DFT results

Pt-substituted NbSi₂(10-12) (Si-terminated, one Si → Pt, site depth 1.9 Å) was studied in rev-vdW-DF2, where its Pt z-coordinate relative to the top atoms of the clean slab (positive towards vacuum) equals -1.86 Å, its Pt off-centering distance equals 0.10 Å, its nearest-neighbor Pt–Si distance equals 2.50 Å, its nearest-neighbor Pt–Nb distance equals 2.69 Å, its net charge on platinum (Bader partitioning) equals -1.28 e and its Δr_max (host atoms) equals 0.18 Å.
Within LC-ωPBE-D3(BJ)/SMD//B3LYP-D4, the aqueous cleavage of the Ge-O bond of GeCl(OH)2-OGeH3 (a cluster model of GeO2) by H3PO4 (3 further explicit waters, etchant at 1 mol/L, associative path) (remark: this method missed its lab check; rough, as its top isn't a saddle) is found to have a Δ‡G at 25 °C (greatest increase from the reactants or any preceding local minimum) of 41.2 kJ mol⁻¹ and a base-10 logarithm of the per-bond Eyring rate in s⁻¹ at 25 °C and an etchant concentration of 1 mol L⁻¹ of 5.6.
An O atom (bonded to 2 In and 2 Zn; 3.37 Å from the defect) at an O vacancy (charge 0; the missing O was bonded to 1 In and 3 Zn; nearest metals In at 1.7 Å, Zn at 1.7 Å, Zn at 1.7 Å, Zn at 2.6 Å and Zn at 3.3 Å) in amorphous indium-zinc oxide (1:1 In:Zn) was studied in LAK on r²SCAN geometries (remark: such values missed their lab check; a learned potential made the glass), where its C_Q(¹⁷O) equals 2.43 MHz.
the gas-phase DEA pathway of TiCl(OH)₂ with TiCl(OH)⁻ as the ionic fragment and OH as the neutral fragment was studied in B2GP-PLYP-D3(BJ)//ωB97X-D3(BJ) (remark: not checked against measurements; spin-contaminated), where its 0 K thermochemical limit for the reaction equals 4.32 eV.